N in place of O at the 180° domain wall on (010) in polar orthorhombic (Pca21) Hf0.5Zr0.5O2, with the tetragonal pattern reversed and the polar layers in register, which is locally Pbca, cations ordered in planes that alternate along c, charge -1, defect at (0.25, 0.25, 0.25) of the non-polar parent's cell, 4-fold O site, one defect per 53 Å² of wall, wall moving with oxygen crossing the cation plane; LDA on r2SCAN+rVV10 geometries (remark: not checked against measurements; uncorrected for its images' field, which can attract the wall); activation energy of the single wall step that crosses the defect, taken in the easier direction 0.780 eV; barrier to the wall stepping through the defect in the less favorable direction 0.795 eV; largest overall uphill energy for the domain wall to get past the defect, easier of the two directions 0.857 eV; ΔE_barrier for the DW to pass the defect, overall, harder direction 0.869 eV